DFT results

- substrate-free Hf0.5Zr0.5O2 film 6 cation layers thick, cut parallel to the (100) plane of the antipolar Pbca crystal, indexed using lattice parameters 10.0, 5.2 and 5.1 Å, alternating planes of hafnium and zirconium, uptake of 3 H2O per 27 Å² cell on each face: r2SCAN+rVV10 (remark: not checked against measurements) change from the bulk in the spacing between cation layers 1 and 2 (counted from the surface, mean of both faces) -0.5 %, change from the bulk in the spacing between cation layers 2 and 3 (counted from the surface, mean of both faces) -0.1 %, change from the bulk in the spacing between cation layers 3 and 4 (counted from the surface, mean of both faces) 0.0 %
- freestanding (011)-oriented ZrO2 thin film 6 cation layers thick, cut from the ferroelectric orthorhombic Pca2_1 phase, polar along c, each face carrying 3 H2O per 38 Å² cell, with 1 H⁺ fewer on the positive face and 1 more on the negative face: r2SCAN+rVV10 (remark: not checked against measurements) change from the bulk in the spacing between cation layers 1 and 2 (counted from the polarization's positive face) -8.6 %, change from the bulk in the spacing between cation layers 2 and 3 (counted from the polarization's positive face) 2.1 %, change from the bulk in the spacing between cation layers 3 and 4 (counted from the polarization's positive face) -1.6 %, change from the bulk in the spacing between cation layers 4 and 5 (counted from the polarization's positive face) 1.8 %
- unsupported (0001) nanosheet of 6 cation layers taken from the wurtzite polymorph of GaN (P6_3mc), (2×2) surface cell of 35 Å², Cl⁻ added to the positive face and H⁺ to the negative face, 2 of each: r2SCAN+rVV10 (remark: not checked against measurements) change from the bulk in the spacing between cation layers 1 and 2 (counted from the polarization's positive face) 0.2 %, change from the bulk in the spacing between cation layers 2 and 3 (counted from the polarization's positive face) -0.6 %, change from the bulk in the spacing between cation layers 3 and 4 (counted from the polarization's positive face) -0.7 %, change from the bulk in the spacing between cation layers 4 and 5 (counted from the polarization's positive face) -0.6 %, change from the bulk in the spacing between cation layers 5 and 6 (counted from the polarization's positive face) -0.5 %
- freestanding (101)-oriented HfO2 thin film 8 cation layers thick, cut from the ferroelectric orthorhombic Pca2_1 phase, c as the polar axis, 3 O removed from each side per 36 Å² cell, 2 F added for every O removed: r2SCAN+rVV10 (remark: not checked against measurements; it may have no barrier to the lower form; only metastable) change from the bulk in the spacing between cation layers 1 and 2 (counted from the polarization's positive face) -4.8 %, change from the bulk in the spacing between cation layers 2 and 3 (counted from the polarization's positive face) 15.1 %, change from the bulk in the spacing between cation layers 3 and 4 (counted from the polarization's positive face) -2.3 %, change from the bulk in the spacing between cation layers 4 and 5 (counted from the polarization's positive face) 1.3 %, change from the bulk in the spacing between cation layers 5 and 6 (counted from the polarization's positive face) 6.5 %
- (-201) slab in vacuum with 6 cation layers cleaved from bulk θ-Al2O3 (space group C2/m), Miller indices referred to a 11.8 × 2.9 × 5.6 Å cell, 2×1 surface cell, 2 H2O adsorbed per 41 Å² cell on each surface: r2SCAN+rVV10 (remark: not checked against measurements) change from the bulk in the spacing between cation layers 1 and 2 (counted from the surface, mean of both faces) 3.4 %, change from the bulk in the spacing between cation layers 2 and 3 (counted from the surface, mean of both faces) -0.2 %, change from the bulk in the spacing between cation layers 3 and 4 (counted from the surface, mean of both faces) 0.5 %